theta-aluminium oxide, magnesium-fluorine pair (Mg_Al–F_O), charge +1, spin 1/2, on the O site with 3 Al at a mean 1.83 Å and the Al site with 6 O at a mean 1.93 Å, about C1 symmetry, nucleus: Al with 4 O at 1.73 to 1.83 Å, 1.83 Å from the atom with the most spin
functional: hybrid DFT (HSE06)
remark: HSE06, which gave the structure, may spread the hole too far; the isotropic part lacks core polarization
isotropic hyperfine parameter a for ²⁷Al: -22.0 MHz
²⁷Al anisotropic hyperfine constant b (A∥ = a + 2b): 1.30 MHz

an extra Co atom in densified amorphous SiO2, charge +2, Fermi level at mid-gap, mean over cells' lowest sites
functional: HSE06 on r2SCAN geometries
remark: not checked against measurements; the glass is a bond-switching model
solution energy relative to an isolated Co atom: -1.36 eV

amorphous InZnO_x (In/Zn = 5/1), In atom (bonded to 6 O at 2.09 to 2.35 Å), quenched, defect-free, sample ID 7
functional: HSE06 on r2SCAN geometries
remark: such values missed their lab check, which had only other elements; a learned potential made the glass
¹¹⁵In NQCC (C_Q): -176 MHz

amorphous GaZnO_x (Ga/Zn = 1/1), Ga atom (bonded to 4 O; 2.98 Å from the defect) at interstitial H (charge -1; as H on metal; nearest metals Zn at 1.6 Å, Ga at 1.8 Å, Zn at 2.4 Å, Ga at 3.0 Å and Zn at 3.1 Å)
functional: LAK on r2SCAN geometries
remark: such values missed their lab check; a learned potential made the glass; usually not the lowest form at this charge
⁷¹Ga NMR quadrupolar coupling parameter C_Q: 13.3 MHz

beta-gallia, vacancy-fluorine pair (V_Ga–F_O), CN(Ga site) = 4 O at 1.84 Å on average, CN(O site) = 3 Ga at 1.91 Å on average, total moment 1 μ_B in the -1 charge state and 0 μ_B in the -2 charge state, using the metastable structure of the -2 charge state
functional: r2SCAN + one-dimensional multiphonon theory with HSE06 coupling
remark: such values missed their lab check badly, and real capture can be far faster
electron capture cross-section σn at 300 K via direct multiphonon emission, defect charge q = -1 before capture: 5.2e-18 cm²

adsorbate-free amorphous InGaZnO4, band of the rock of CH3 bonded to Al (the 2nd highest in wavenumber of 4 such; one mode per cell) at the reacting site before the step AlMe2* → AlMe* + Me* (earlier: AlMe3 monomer dissociates at its bond to Me), supercell cross-section 1.2 nm²
functional: r2SCAN+rVV10
remark: such values missed their lab check in r2SCAN+rVV10; one small patch, and a learned potential made the glass
wave number (harmonic): 680 cm^-1
harmonic vibrational frequency upon H-to-D isotopic substitution: 563 cm^-1

amorphous In-Ga-Zn-O (In:Ga:Zn = 4:1:1), In atom (with a share of the trapped electrons; neighbours O at 2.19, 2.32, 2.33 and 2.62 Å; nearest metal In at 2.94 Å; 1.34 Å from the defect) at an O vacancy (charge 0; the missing O was bonded to 2 In and 1 Ga; nearest metals In at 1.3 Å, In at 1.9 Å, Ga at 2.6 Å, Zn at 3.1 Å and In at 3.9 Å)
functional: r2SCAN ΔSCF
remark: not checked against measurements; a learned potential made the glass
In 3d core-level binding energy shift relative to the In average in the defect-free film: 0.08 eV

4H-SiC(000-1):H (one H per top C atom) following adsorption of 24.4 O per square nanometre, removal of one surface atom as Si(g), 0.98 nm^2 surface supercell
functional: HSE06//r2SCAN+rVV10
remark: not checked against measurements; a rebuilt layer, which a real surface needn't reach; an upper bound; on the hexagonally stacked one of this polytype's two terraces
energy of removal at the most favourable site found, using surface ligands where any are needed: 11.90 eV

glassy In2O3, O atom (bonded to 4 In; 3.49 Å from the defect) at an O vacancy holding two H (charge 0; as two H on metals; the missing O was bonded to 4 In; nearest metals In at 2.1 Å, In at 2.2 Å, In at 2.4 Å, In at 2.9 Å and In at 3.9 Å)
functional: DFT (r2SCAN)
remark: such values missed their lab check; a learned potential made the glass
¹⁷O QCC (C_Q): 2.64 MHz
quadrupolar asymmetry: 0.75

surface reaction SiH3Cl* → SiH3* + Cl* over NiSi(111) (Ni/Si termination) at a Me-amd coverage of 1.9 per nm², 1.54 nm² cell, Me-amd: N,N'-dimethylacetamidinate
functional: RPBE//rev-vdW-DF2
remark: the saddle has no imaginary mode on a rigid slab; the layer rearranges into a higher form than its reference, and a lower one may exist; the search may have missed a lower arrangement of the layer; a lower path, on which other bonds change too, may exist; the barrier may be too low, as DFT didn't follow the whole path; getting through the layer probably has a higher barrier
transition-state energy referenced to the vapor-phase reactant: 0.56 eV

m-HfO2 (011) slab in vacuum (P21/c, 8 cation layers), surface peroxide formed by adding 3 O to each face of the 37 Å² cell
functional: r2SCAN+rVV10
remark: not checked against measurements
deviation of the cation interplanar spacing d_1,2 from its bulk value (planes indexed from the surface, averaged over the two film surfaces): -6.2 %
deviation of the cation interplanar spacing d_2,3 from its bulk value (planes indexed from the surface, averaged over the two film surfaces): 0.3 %
deviation of the cation interplanar spacing d_3,4 from its bulk value (planes indexed from the surface, averaged over the two film surfaces): 0.1 %
deviation of the cation interplanar spacing d_4,5 from its bulk value (planes indexed from the surface, averaged over the two film surfaces): 0.0 %

amorphous In-Ga-Zn-O (In:Ga:Zn = 1:4:1), O atom (bonded to 2 Ga and 1 Zn; to 3 Ga without the defect; 1.68 Å from the defect) at an O vacancy holding one H (charge -1; as H on metal; the missing O was bonded to 2 Ga; nearest metals Ga at 1.9 Å, Ga at 2.3 Å, Zn at 2.6 Å, Ga at 2.9 Å and Zn at 3.0 Å)
functional: DFT (r2SCAN)
remark: not checked against measurements; a learned potential made the glass; metals trap two of the electrons, and in HSE06 such forms are almost never as stable as charge +1; without the cell's charged background, about 0.2 eV higher per unit of positive charge; with the core hole its sign may differ
initial-state O 1s core-level binding energy shift relative to the O average in the defect-free film: -0.51 eV
initial-state chemical shift of the O 1s XPS binding energy from the same atom's defect-free value: -0.85 eV

Cl-site P in free-standing BiOCl single layer
functional: rev-vdW-DF2
remark: the same atoms are lower as another defect; one charge is never the lowest in HSE06 (negative U); such values missed their lab check
trap level Et − Ev (0/−1): 1.68 eV
trap depth Ec − Et (0/−1): 1.07 eV
Fermi-level position of the 0/-1 charge-state transition, with the vacuum level as zero: -5.98 eV

ZrO2 with an amorphous structure, reaction Zr-O + H2S → Zr-SH + H-O of one molecule with one Zr-O bond, at the transition state for a single 1.96 Å bond picked because its product lies low, with 6 O on the attacked Zr and 2 Zr on the leaving O at 146° to the bond
functional: r2SCAN+rVV10
remark: a learned potential made the glass; other bonds change too
Bader charge on Zr at the site of attack: 2.60 e
leaving O Bader charge: -1.32 e
partial charge (Bader) on the molecule's S: -0.42 e
transferred-H Bader charge: 0.26 e

Ar at the Σ7 (21-30)[0001] symmetric tilt grain boundary in hcp Ru, substituting for Ru 2.1 Å from the boundary plane, one solute atom per 0.61 nm²
functional: DFT (r2SCAN)
remark: this method missed its lab check
segregation energy relative to a substitutional site in bulk Ru (negative = favorable segregation): -2.42 eV

pentatitanium trisilicide (Ti5Si3) (space group P63/mcm, hexagonal), substitutional calcium on the silicon site (Ca_Si), chemical potentials bounded by the elemental phases or spontaneous vacancy formation, competing compounds not considered
functional: PBEsol on r2SCAN geometries
remark: not checked against measurements
dissolution energy of Ca from bulk Ca (Ti-rich): 3.83 eV
dissolution energy of Ca from bulk Ca (Si-rich): 6.06 eV

MgZn3Se4 (space group P-43m, cubic), iron at an interstitial site (Fe_i), ordered phase of the alloy
functional: r2SCAN with HSE06 band edges
remark: a lower state may be missing; less sure for a partly filled d or f shell; the host's gap may be too narrow
trap level Et − Ev (+2/+1): 1.06 eV
trap depth Ec − Et (+2/+1): 1.57 eV
trap level Et − Ev (+1/0): 2.54 eV
trap depth Ec − Et (+1/0): 0.10 eV

Ni on a Si site at the Si-terminated NiSi2(111)/O-terminated α-quartz SiO2(0001) coincidence interface, interface supercell with 7:4 surface cells, twist 19.1°, SiO2 strain components 2.4% and 2.4%, 1 antisite atom per 0.88 nm²
functional: DFT (r2SCAN)
remark: not checked against measurements; an idealized interface, with no sites tried inside the SiO2; the partner has distorted; a lower, rearranged form isn't counted; the conductor would break within itself first; the bare oxygen-rich face may have a lower form
surface segregation energy of an antisite defect in bulk NiSi2 to the NiSi2 fracture surface, negative if bound: 0.11 eV

amorphous In-Ga-Zn-O (In:Ga:Zn = 1:3:6), O atom (bonded to 1 In and 3 Zn; 2.95 Å from the defect) at interstitial H (charge -1; as a hydroxyl; nearest metals Zn at 2.6 Å, Zn at 2.6 Å, Zn at 2.6 Å, Ga at 2.6 Å and Zn at 2.8 Å)
functional: LAK on r2SCAN geometries
remark: such values missed their lab check; a learned potential made the glass; it may ionize in a larger cell; metals trap two of the electrons, and in HSE06 such forms are almost never as stable as charge +1; includes a lasting rearrangement of the glass
¹⁷O QCC (C_Q): 2.14 MHz

a-Si3N4 with NH2 and NH surface densities of 4.3 and 4.3 nm⁻², band of the scissor of NH2 bonded to Si (4 modes per cell) at the reacting site before the step N-H* + SiMe3(NMe2) → N-SiMe3* + HNMe2, supercell cross-section 1.2 nm²
functional: rev-vdW-DF2
remark: not checked against measurements; one small patch, and a learned potential made the glass
IR intensity per cell with the field normal to the surface: 88 km/mol

an O vacancy near the interface of amorphous La2O3 on amorphous SiO2, 1.6 Å into the amorphous SiO2 from interface 1, at a site bonded to 2 Si
functional: DFT (r2SCAN)
remark: one site in one model; a metastable level in HSE06; a nearby site is lower; a lower state of another sort isn't counted; the same calculation in HSE06 missed its lab check
Et − Ev (+1/0), a-La2O3: 0.05 eV

alpha-quartz SiO2 (space group P3221), S on O's site next to Zr on Si's site, charge -1, spin 1/2, about C1 symmetry, nucleus: S with 1 Si at 2.02 Å and 1 Zr at 2.47 Å, part of the defect, 2.47 Å from the atom with the most spin
functional: hybrid DFT (HSE06)
remark: the isotropic part lacks core polarization
sulfur-33 hyperfine interaction principal value closest to zero: 6.05 MHz
³³S HFC tensor principal component (intermediate in magnitude): -8.09 MHz
³³S A-tensor eigenvalue with the largest absolute value: -8.50 MHz

amorphous InGaO_x (In/Ga = 2/1), O atom (bonded to 3 In; 3.28 Å from the defect) at an O vacancy (charge +2; the missing O was bonded to 4 In; nearest metals In at 2.3 Å, In at 2.3 Å, In at 2.5 Å, In at 2.7 Å and Ga at 3.8 Å)
functional: DFT (r2SCAN)
remark: not checked against measurements; a learned potential made the glass; without the cell's charged background, about 0.2 eV higher per unit of positive charge; with the core hole its sign may differ
initial-state O 1s core-level binding energy shift relative to the O average in the defect-free film: 0.05 eV
initial-state chemical shift of the O 1s XPS binding energy from the same atom's defect-free value: 0.40 eV

amorphous InZnO_x (In/Zn = 1/1), In atom (bonded to 5 O at 2.04 to 2.32 Å), quenched, defect-free, sample ID 5
functional: DFT (r2SCAN)
remark: such values missed their lab check, which had only other elements; a learned potential made the glass
¹¹⁵In NQCC (C_Q): -271 MHz
quadrupolar asymmetry: 0.75